We ran r2SCAN on Na2Cu(AsO4)(CO3) in P21/m and found that its unsigned quadrupole coupling constant (QCC) of As is 9.47 MHz and its As NQR frequency ν_NQR (highest line) is 4.76 MHz.

When Mo2CrB2 in Immm is calculated with r2SCAN, the unsigned quadrupole coupling constant (QCC) of Cr is 9.92 MHz, the Cr NQR frequency ν_NQR (highest line) is 5.24 MHz, the electric field gradient (EFG) V_zz at boron nuclei is -0.23 ×10²¹ V/m², the asymmetry parameter η of the B EFG tensor is 0.33, the unsigned quadrupole coupling constant (QCC) of B is 0.229 MHz and the B NQR frequency ν_NQR (highest line) is 0.117 MHz.

When TiNb2Ga4 in I4/mmm is calculated with r2SCAN, the unsigned quadrupole coupling constant (QCC) of Nb is 70.5 MHz, the Nb NQR frequency ν_NQR (highest line) is 11.8 MHz, the electric field gradient (EFG) V_zz at gallium nuclei is -9.58 ×10²¹ V/m², the asymmetry parameter η of the Ga EFG tensor is 0.09, the unsigned quadrupole coupling constant (QCC) of Ga is 39.6 MHz and the Ga NQR frequency ν_NQR (highest line) is 19.8 MHz.

We ran r2SCAN on LaAlTeO6 in P-31c and found that its unsigned quadrupole coupling constant (QCC) of O is 6.12 MHz and its O NQR frequency ν_NQR (highest line) is 1.80 MHz.

When Sc3Zr3NiTe2 in P-62m is calculated with r2SCAN, the unsigned quadrupole coupling constant (QCC) of Zr is 22.1 MHz, the Zr NQR frequency ν_NQR (highest line) is 5.92 MHz, the electric field gradient (EFG) V_zz at nickel nuclei is 8.90 ×10²¹ V/m², the asymmetry parameter η of the Ni EFG tensor is 0.02, the unsigned quadrupole coupling constant (QCC) of Ni is 34.9 MHz and the Ni NQR frequency ν_NQR (highest line) is 17.4 MHz.

We ran r2SCAN on SrNiGa in P4/nmm and found that its unsigned quadrupole coupling constant (QCC) of Ni is 7.86 MHz, its Ni NQR frequency ν_NQR (highest line) is 3.93 MHz, its electric field gradient (EFG) V_zz at gallium nuclei is 3.18 ×10²¹ V/m², its asymmetry parameter η of the Ga EFG tensor is 0.00, its unsigned quadrupole coupling constant (QCC) of Ga is 13.2 MHz and its Ga NQR frequency ν_NQR (highest line) is 6.58 MHz.

We ran r2SCAN on SrCuZrS3 in Cmcm and found that its unsigned quadrupole coupling constant (QCC) of Cu is 4.17 MHz, its Cu NQR frequency ν_NQR (highest line) is 2.12 MHz, its electric field gradient (EFG) V_zz at zirconium nuclei is -4.23 ×10²¹ V/m², its asymmetry parameter η of the Zr EFG tensor is 0.52, its unsigned quadrupole coupling constant (QCC) of Zr is 18.0 MHz and its Zr NQR frequency ν_NQR (highest line) is 5.16 MHz.

We ran r2SCAN+rVV10 on BaSrRhGa in R3m and found that its unsigned quadrupole coupling constant (QCC) of Ga is 39.7 MHz and its Ga NQR frequency ν_NQR (highest line) is 19.8 MHz.

When Hf2Ta2Al3 in P6/mmm is calculated with r2SCAN, the unsigned quadrupole coupling constant (QCC) of Ta is 63.3 MHz, the Ta NQR frequency ν_NQR (highest line) is 13.6 MHz, the electric field gradient (EFG) V_zz at aluminum nuclei is -0.82 ×10²¹ V/m², the asymmetry parameter η of the Al EFG tensor is 0.97, the unsigned quadrupole coupling constant (QCC) of Al is 2.90 MHz and the Al NQR frequency ν_NQR (highest line) is 0.772 MHz.

When C20H30Cl2MnN8O4 in P-1 is calculated with r2SCAN+rVV10, the unsigned quadrupole coupling constant (QCC) of Cl is 7.71 MHz and the Cl NQR frequency ν_NQR (highest line) is 4.19 MHz.

When LaPd4In2Al in R-3m is calculated with r2SCAN, the unsigned quadrupole coupling constant (QCC) of In is 124 MHz, the In NQR frequency ν_NQR (highest line) is 20.6 MHz, the electric field gradient (EFG) V_zz at aluminum nuclei is -0.08 ×10²¹ V/m², the asymmetry parameter η of the Al EFG tensor is 0.00, the unsigned quadrupole coupling constant (QCC) of Al is 0.282 MHz and the Al NQR frequency ν_NQR (highest line) is 0.084 MHz.

We ran r2SCAN on Cu4CoS4 in I-42m and found that its unsigned quadrupole coupling constant (QCC) of S is 6.93 MHz and its S NQR frequency ν_NQR (highest line) is 3.48 MHz.